First-principles data

PBE+D3(BJ) run on Br2 Hf1 N2 Ti1 in #11 (remark: doubtful) finished: hole mass (harmonic mean over directions) = 0.465 m_e
LDA run on Al1 O4 Sc1 Zn1 in #160 (remark: doubtful) finished: hole mass (harmonic mean over directions) = 1.716 m_e
LDA run on TiGe2O6 in C2 (remark: doubtful) finished: hole mass (harmonic mean over directions) = 3.949 m_e
r²SCAN+D3(BJ) run on alpha-HgI2 in P42/nmc, sheet, 2 layers finished: hole mass (harmonic mean over directions) = 0.767 m_e
PBE+D3(BJ) run on In3GaSe3S in Pm, sheet, 2 layers (remark: doubtful) finished: hole mass (harmonic mean over directions) = 2.450 m_e
GGA-PBE run on AlGa3B2P6 in Pm finished: hole mass (harmonic mean over directions) = 0.254 m_e, energy of mixing from Ga2BP3 and Al2BP3 in the Pm structure = 2.177 meV/atom
PBE+D3(BJ) run on Ga2Te2ClI in P2/m, sheet, 2 layers finished: hole mass (harmonic mean over directions) = 0.385 m_e
r²SCAN+rVV10 run on Mo2 Sn6 W1 in #21 (remark: doubtful: the gap is so narrow that the bands may be inverted) finished: hole mass (harmonic mean over directions) = 0.677 m_e
LDA run on lithium phosphide (Li3P) in #191 finished: hole mass (harmonic mean over directions) = 0.657 m_e
GGA-PBEsol run on ordered Sn1.5Ge1.5N4 in #174 (remark: doubtful) finished: hole mass (harmonic mean over directions) = 1.760 m_e
LDA run on Na3TaSb2O9 in P-3m1 (remark: doubtful) finished: hole mass (harmonic mean over directions) = 1.302 m_e
GGA-PBEsol run on Ga1 In2 N6 Sc3 in #156 finished: hole mass (harmonic mean over directions) = 0.585 m_e, shear modulus (Hill average) = 44.30 GPa, Young's modulus (Hill average) = 120.0 GPa, elastic constant C11 = 229.0 GPa, elastic constant C12 = 127.0 GPa, elastic constant C13 = 122.2 GPa
r²SCAN+D3(BJ) run on ordered In0.5Ga0.5Se in #12 finished: hole mass (harmonic mean over directions) = 0.295 m_e
r²SCAN+D3(BJ) run on aluminium chloride (AlCl3) in #12, nanosheet, 1-layer (remark: doubtful) finished: hole mass (harmonic mean over directions) = 1.912 m_e
PBE+D3(BJ) run on β-V2O5 in P21/m, sheet, 2 layers (remark: doubtful) finished: hole mass (harmonic mean over directions) = 3.319 m_e
rev-vdW-DF2 run on O2 Pt1 Zn1 in #129, nanosheet, 2-layer-thick film (remark: doubtful) finished: hole mass (harmonic mean over directions) = 1.385 m_e
GGA-PBEsol run on Au3 Li1 Rb2 in #164 (remark: doubtful: the gap is so narrow that the bands may be inverted) finished: hole mass (harmonic mean over directions) = 0.616 m_e
SCAN run on Mo1 S6 W2 in #8 finished: hole mass (harmonic mean over directions) = 0.803 m_e
r²SCAN run on Mo2SSe2Te in P21/m, sheet, 1 layer finished: hole mass (harmonic mean over directions) = 0.631 m_e
mBJ run on Ba1 O12 Pb1 Sn4 Sr2 in #139 (remark: doubtful) finished: hole mass (harmonic mean over directions) = 1.412 m_e
r²SCAN run on BaSrHfZrO6 in C2/c (remark: doubtful) finished: hole mass (harmonic mean over directions) = 2.005 m_e
WC run on H1 Si3 in #164 finished: hole mass (harmonic mean over directions) = 0.306 m_e
LDA run on Janus SnSSe, nanosheet, 2-layer-thick film finished: hole mass (harmonic mean over directions) = 0.381 m_e
vdW-DF-cx run on P-gold(I) bromide, nanosheet, 2-layer-thick film (remark: doubtful) finished: hole mass (harmonic mean over directions) = 0.410 m_e
rev-vdW-DF2 run on r-boron nitride in #160, nanosheet, 5-layer-thick film finished: hole mass (harmonic mean over directions) = 1.079 m_e
GGA-PBEsol run on Cd2 Mg1 O6 Zn3 in #146 finished: hole mass (harmonic mean over directions) = 0.407 m_e, shear modulus (Hill average) = 30.37 GPa, Young's modulus (Hill average) = 83.97 GPa, highest zone-centre vibration of the computed cell = 561.0 cm⁻¹, energy of mixing from MgZnO2 and CdZnO2 in the P3m1 structure = -3.089 meV/atom, Poisson's ratio (Hill average) = 0.383
GFN1-xTB (tight binding) run on Ge1 N8 Si4 Zr1 in #6 (remark: doubtful: it relaxed to a cell whose proportions differ from the given one's by over 8%) finished: hole mass (harmonic mean over directions) = 2.893 m_e, shear modulus (Hill average) = 44.77 GPa, Young's modulus (Hill average) = 121.1 GPa, highest zone-centre vibration of the computed cell = 973.1 cm⁻¹, energy of mixing from GeSi2N4 and ZrSi2N4 in the Pm structure = -203.3 meV/atom, Poisson's ratio (Hill average) = 0.352
LDA run on S1 Se1 W1 in #164, nanosheet, 4-layer-thick film finished: hole mass (harmonic mean over directions) = 0.718 m_e
GGA-PBEsol run on Al3 In2 Mg3 O12 Sc1 in #8 (remark: doubtful) finished: hole mass (harmonic mean over directions) = 2.314 m_e
PBE+D3 run on Sb2S3 in R-3m, sheet, 2 layers finished: hole mass (harmonic mean over directions) = 0.708 m_e
rev-vdW-DF2 run on N4 Si2 Zr1 in #11 (remark: doubtful) finished: hole mass (harmonic mean over directions) = 1.508 m_e
SCAN run on B4 N1 P3 in #215 finished: hole mass (harmonic mean over directions) = 0.278 m_e, energy of mixing from BN and BP in the F-43m structure = 364.7 meV/atom